DFT results

formula	case	functional	remark	result
bare Cu(111)	C atom (bonded to 3 H and O; one of 2 alike) of intact adsorbed SiMe2(OMe)2, coverage 1.14 per nm²	r2SCAN+rVV10	-	interatomic distance between bonded C and H atoms 1.09 Å; interatomic distance between bonded C and O atoms 1.43 Å; height relative to the topmost heavy atom of the surface before adsorption 2.9 Å
low-cristobalite SiO$_2$ (101) facet terminated by single silanols at 4.9/nm²	C atom (in a molecule with no bond to the surface; bonded to 3 H and C) of intact adsorbed (1,3-cyclohexadiene)(methylcyclopentadienyl)iridium, coverage 0.61 per nm²	r2SCAN+rVV10	-	interatomic distance between bonded C and H atoms 1.09 Å; C–C bond length 1.49 Å; height relative to the topmost heavy atom of the surface before adsorption 2.1 Å
bare ($\bar{1}$11) surface of monoclinic HfO$_2$	C atom (bonded to 3 H and C; one of 2 alike) of intact adsorbed acetone, coverage 0.76 per nm²	r2SCAN+rVV10	a bond of the surface opens	interatomic distance between bonded C and H atoms 1.09 Å; C–C bond length 1.52 Å; height relative to the topmost heavy atom of the surface before adsorption 2.2 Å
bare anatase TiO2(101)	C atom (in C6H14N; bonded to 3 H and C; one of 4 alike) of the adsorbed product of the step SiH3* → SiH2* + H* (earlier: SiH3(NiPr2) dissociates at its bond to NiPr2), coverage 0.86 per nm²	r2SCAN+rVV10	the product may have lower forms	interatomic distance between bonded C and H atoms 1.09 Å; C–C bond length 1.53 Å; height relative to the topmost heavy atom of the surface before adsorption 2.9 Å
hexagonal La$_2$O$_3$ with a bare (0001) surface	C atom (in CHO2; bonded to H and 2 O) of reacted HCOOH (split into CHO2 (on La) and H (on O)), coverage 0.83 per nm²	r2SCAN+rVV10	other products may be lower	interatomic distance between bonded C and H atoms 1.11 Å; C-O bond length (min) 1.25 Å; d$_{max}$(C–O) 1.26 Å; height relative to the topmost heavy atom of the surface before adsorption 2.2 Å
O(2×2)/Ru(0001) surface with hcp-site O at 1/4 ML coverage	C atom (in C4H11NSi; bonded to 3 H and C; 3.3 Å above the adsorbate-free surface's top heavy atom) of reacted SiH3(NEt2) (split into C4H11NSi (on O and Ru) and 2 × H (on Ru)), coverage 0.99 per nm²	r2SCAN+rVV10	other products may be lower	interatomic distance between bonded C and H atoms 1.09 Å; C–C bond length 1.52 Å
hydroxylated wurtzite ZnO(0001), with 5.6 bridging OH per nm²	C atom (in C3H9O3Sn; bonded to 3 H and O; one of 3 alike) of the adsorbed product of the step O-H* + Sn(OMe)4 → O-Sn(OMe)3* + MeOH, coverage 0.92 per nm²	r2SCAN+rVV10	the slab has an unscreened polarization field; the product may have lower forms	interatomic distance between bonded C and H atoms 1.10 Å; interatomic distance between bonded C and O atoms 1.40 Å; height relative to the topmost heavy atom of the surface before adsorption 2.0 Å
bare Mo(110) slab	C atom (bonded to H and 2 C, and to Mo of the surface; C-C 1.47 Å, C-surface Mo 2.25 Å; one of 2 alike) of intact adsorbed (benzene)(1,3-cyclohexadiene)ruthenium, coverage 0.89 per nm²	r2SCAN+rVV10	partly dissociated, with a bond stretched by over 18%	interatomic distance between bonded C and H atoms 1.09 Å; height relative to the topmost heavy atom of the surface before adsorption 2.3 Å
bare W(110)	C atom (bonded to H, 2 C and Ru; one of 4 alike) of intact adsorbed (2,4-dimethylpentadienyl)(ethylcyclopentadienyl)ruthenium, coverage 0.88 per nm²	r2SCAN+rVV10	partly dissociated, with a bond stretched by over 18%	interatomic distance between bonded C and H atoms 1.08 Å; shortest C-C bond distance 1.40 Å; longest C–C bond length 1.43 Å; interatomic distance between bonded C and Ru atoms 2.59 Å; height relative to the topmost heavy atom of the surface before adsorption 4.3 Å
a-Ta$_2$O$_5$ with OH coverage of 4.7 nm⁻²	C atom (in C2H5Al; bonded to 2 H, C and Al) of the adsorbed product of the step O-H* + O-AlEt2* → (O)2AlEt* + C2H6 (earlier: AlEt3 monomer binds at O-H and loses Et as C2H6), coverage 0.79 per nm²	r2SCAN+rVV10	one small patch, and a learned potential made the glass; the surface is metastable, as it has a lower form; the product may have lower forms	interatomic distance between bonded C and H atoms 1.10 Å; C–C bond length 1.54 Å; interatomic distance between bonded C and Al atoms 1.95 Å; height relative to the topmost heavy atom of the surface before adsorption 0.1 Å
AlN(10$\bar{1}$0) (clean surface)	C atom (bonded to H and 2 C; 3.5 Å above the adsorbate-free surface's top heavy atom) of adsorbed Pt(MeCp)Me3 (with a ligand detached from its metal), coverage 1.08 per nm²	r2SCAN+rVV10	partly dissociated, with a bond stretched by over 18%	interatomic distance between bonded C and H atoms 1.08 Å; shortest C-C bond distance 1.39 Å; longest C–C bond length 1.41 Å
bare (10$\bar{1}$0) face of beta-Si$_3$N$_4$	C atom (in C6H6N; bonded to H and 2 C; one of 4 alike) of reacted aniline (split into C6H6N (on Si) and H (on N)), coverage 0.76 per nm²	r2SCAN+rVV10	other products may be lower	interatomic distance between bonded C and H atoms 1.08 Å; shortest C-C bond distance 1.37 Å; longest C–C bond length 1.40 Å; height relative to the topmost heavy atom of the surface before adsorption 2.8 Å
Cl/Si$_{0.5}$Ge$_{0.5}$(100)-(2×1) with two Cl per dimer, one on each atom	C atom (in C4H10Ga; bonded to 3 H and C; one of 2 alike) of reacted GaEt3 (split into C4H10ClGa (with Cl from the slab, on Cl) and C2H5 (on Ge)), coverage 0.82 per nm²	r2SCAN+rVV10	one random arrangement of the alloy; other products may be lower	interatomic distance between bonded C and H atoms 1.09 Å; C–C bond length 1.53 Å; height relative to the topmost heavy atom of the surface before adsorption 2.8 Å